DFT results

Formula, Space group, Case, Method, Remark, Result
Rb₂NaNbSe₄, I4̄2m, -, DFT (PBEsol), -, lowest optical phonon frequency at Γ (imaginary shown as negative) 42.92 cm-1; average high-frequency dielectric constant 4.891; long-wavelength index of refraction (isotropic average) 2.212
rocksalt zirconium carbide, Fm3̄m, +2% strain applied along the [111] axis, HSE06 hybrid DFT, -, theoretical electronic band gap 0.0 eV
Pd₂AgZn, Fm3̄m, -, HSE06 hybrid DFT, without LO-TO splitting, ω_max(Γ) 192 cm-1
Ir3Zn, P4/mmm, -, r2SCAN meta-GGA, -, DOS within ~0.2 eV of E_F 0.639 states/eV per atom; mean Fermi velocity ⟨v_F⟩ 5.437 10⁵ m/s
Al₃BNP₃, Cm, external pressure of 4 GPa, HSE06 hybrid DFT, -, longest B–X distance (X = first-shell neighbor) 1.598 Å; volumetric change -3.293 %
In3BAsSb3, R3m, -, DFT (PBEsol), -, lowest optical phonon frequency at Γ (imaginary shown as negative) 29.08 cm-1
TlInCd₂F₄Cl₂, I4mm, external pressure of 4 GPa, r2SCAN meta-GGA, without LO-TO splitting, ω_max(Γ) 460 cm-1
Rb₂PdS₂, Immm, keeping the K₂PdS₂ lattice, CAM-B3LYP, -, theoretical minimum direct band gap 5.859 eV
nickel dioxide, P6₃mc, biaxially strained by +1.5% in the (0001) plane, PET-OMat-S+D3(BJ) (machine-learned potential), without LO-TO splitting, ω_max(Γ) 638 cm-1
Zr₄PdLi, P4/mmm, -, LDA (VWN)+SOC, -, theoretical electronic band gap 0.0 eV
Se2S, C2, -1.2% biaxial strain in the (010) plane, HSE06+D3(BJ), -, theoretical electronic band gap 2.1 eV
InAl₂P₃, Imm2, external pressure of 4 GPa, PET-OMAD-S (machine-learned potential), -, mean atomic volume 21 A^3/atom
Ti2FeSn3, Cmmm, -, SevenNet-0 (machine-learned potential), not the ground state, mean atomic volume 21 A^3/atom
K₂CdSiS₄, C2, -, DD-RSH-CAM, -, theoretical electronic band gap 4.7 eV
hcp scandium, -, -, r2SCAN-L, -, DOS within ~0.4 eV of E_F 1.773 states/eV per atom
TiPS, Immm, -, r2SCAN meta-GGA, -, DOS within ~0.2 eV of E_F 0.169 states/eV per atom